Relaxed structures from a DFT study of a free-standing (111) film of 5 cation layers cut from monoclinic (P21/c) Hf0.5Zr0.5O2; Hf and Zr in alternate planes, with 4 H2O taken up on each face per 49 Å² cell

They can include metastable forms, forms that only their symmetry keeps from distorting, and reference structures, such as a clean host or a free molecule. Many lattices were held, and may come from another functional. Learned potentials proposed many of the starting structures, and made any amorphous part.

A film (16 H, 10 Hf, 48 O and 10 Zr atoms), relaxed in r2SCAN+rVV10:
84
Lattice="7.2949 0 0 -3.1298 6.7151 0 0 0 30.5" pbc="T T F"
H 3.756 0.967 7.024
H -0.686 4.133 7.092
H 1.627 6.504 7.088
O 4.684 0.753 7.197
O 1.809 2.325 7.411
H 0.97 2.864 7.371
H 2.534 2.993 7.377
H 4.638 3.725 7.675
O -0.446 3.59 7.847
O 3.868 4.302 7.775
H -2.04 5.782 7.954
H -0.498 1.94 8.196
O -1.235 6.138 8.379
O -0.341 1.177 8.803
O 1.641 5.402 8.828
O 3.551 2.055 9.328
Zr 1.725 1.191 9.522
Zr 5.056 0.605 9.576
Hf 3.199 4.198 9.731
Hf -0.172 4.669 9.664
O 1.274 3.205 10.132
O 5.224 4.22 10.259
O 0.034 6.572 10.547
O 3.12 6 10.755
O 5.511 1.645 11.309
O 1.115 0.995 11.528
O 3.26 3.429 11.763
O -0.133 4.387 11.92
Zr 5.253 3.422 12.265
Zr 1.389 2.957 12.4
Hf 6.534 0.253 12.536
Hf -0.482 6.47 12.624
O -2.373 5.538 12.978
O 1.512 6.504 13.118
O -0.469 2.197 13.402
O 2.412 1.499 13.646
O 1.841 3.953 14.132
O 4.674 3.26 14.353
O -0.41 5.613 14.57
O 3.454 6.68 14.765
Zr 1.567 5.699 15.146
Zr -2.32 5.223 15.207
Hf 6.23 2.053 15.433
Hf 2.827 2.538 15.374
O 4.335 1.095 15.802
O 0.919 2.129 15.972
O 3.12 4.488 16.253
O -1.309 3.786 16.464
O -1.855 6.25 16.93
O 0.965 5.54 17.197
O 6.298 1.205 17.408
O 2.871 2.246 17.588
Zr 4.395 0.792 18.041
Zr 0.982 1.288 17.952
Hf -0.888 4.809 18.18
Hf 2.54 4.327 18.311
O 0.62 3.391 18.658
O 4.527 4.366 18.801
O 2.513 0.051 19.067
O 2.288 6.087 19.292
O 4.771 1.789 19.781
O 0.448 1.165 20.045
O 2.588 3.447 20.278
O -0.793 4.581 20.436
Zr 0.649 3.114 20.923
Zr 4.574 3.584 20.861
Hf 5.868 0.458 20.988
Hf -1.24 6.575 21.045
O 4.227 5.704 21.271
O 0.812 6.663 21.693
O 6.139 2.367 21.78
O 1.623 1.561 22.237
H 0.983 5.803 22.188
O 1.119 4.278 22.618
H 2.316 1.871 22.832
O 3.947 3.604 22.916
H 2.001 4.092 22.985
O -1.197 5.469 23.129
H -1.933 4.816 23.195
O 6.201 0.177 23.318
H -0.361 4.956 23.253
H 4.368 2.89 23.409
H 3.533 6.043 23.405
H 6.873 0.858 23.476
